Simulation summary

At the PBEsol level, LuLaO3 (space group P3m1, trigonal) (+0.8% biaxial strain in the (0001) plane) shows a cell volume per atom of 14.2 A^3/atom.
According to PBE+D3, CuLi (space group R-3m, rhombohedral) has a density of states N(E) averaged over approximately EF ± 0.2 eV of 0.327 states/eV per atom.